Q: What does DFT-PBE give for Si5C3Ge2 (Cm)?
A: The avg. distance from Ge to its 4 NNs is 2.347 Å.

Q: What does DFT (r2SCAN) give for ordered Si3Ge0.5Sn1.5C (Cm)?
A: The avg. distance from Ge to its 4 NNs is 2.403 Å and the avg. distance from C to its 4 NNs is 2.049 Å.

Task: estimate the DFT-PBEsol result for SnSi5GeC5 (Pm).
Answer: avg. distance from Ge to its 4 NNs 2.246 Å and avg. distance from C to its 4 NNs 1.984 Å

Q: What does DFT (r2SCAN) give for Ti2GeO6 (C222)?
A: The avg. distance from Ge to its 4 NNs is 1.739 Å.

Q: What does DFT-PBEsol give for ordered HfGe0.5Si1.5N4 (Cm)?
A: The avg. distance from Ge to its 4 NNs is 1.985 Å and the avg. distance from Hf to its 4 NNs is 2.070 Å.

Q: What does DFT-PBE give for ordered Si2.5Ge0.5N4 (Pm)?
A: The avg. distance from Ge to its 4 NNs is 1.829 Å and the avg. distance from Si to its 4 NNs is 1.753 Å.

Q: What does DFT-PBE give for Sn2Ge2CSi7 (Cm)?
A: The avg. distance from Ge to its 4 NNs is 2.509 Å and the avg. distance from C to its 4 NNs is 2.067 Å.

Task: estimate the DFT (LDA) result for thortveitite-type In2Ge2O7 (C2/m) (remark: doubtful).
Answer: avg. distance from Ge to its 4 NNs 1.748 Å

Q: What does DFT-PBE give for ordered Sn0.5Ge0.5O2 (C2)?
A: The avg. distance from Ge to its 4 NNs is 1.768 Å.

Task: estimate the DFT-PBE result for Ge2CSi7 (Cm).
Answer: avg. distance from Ge to its 4 NNs 2.393 Å and avg. distance from C to its 4 NNs 2.027 Å

Task: estimate the DFT-PBEsol result for ordered Sn0.0625Ge0.3125Si0.625 (P1).
Answer: avg. distance from Ge to its 4 NNs 2.427 Å

Q: What does DFT-PBE give for ZrGeSi4N8 (Pm)?
A: The avg. distance from Ge to its 4 NNs is 1.888 Å and the avg. distance from Zr to its 4 NNs is 2.015 Å.

Task: estimate the DFT-PBEsol result for SnSi5Ge3C3 (Pm).
Answer: avg. distance from Ge to its 4 NNs 2.401 Å and avg. distance from C to its 4 NNs 1.997 Å

Task: estimate the DFT-PBE result for BaZrAl4SiGe3 (Pm).
Answer: avg. distance from Ge to its 4 NNs 2.585 Å and avg. distance from Si to its 4 NNs 2.544 Å

Q: What does DFT-PBEsol give for GeSi2N4 (P21/m)?
A: The avg. distance from Ge to its 4 NNs is 1.840 Å.

Q: What does DFT-PBE give for ordered Si0.5Ge0.5 (Pm)?
A: The avg. distance from Ge to its 4 NNs is 2.444 Å.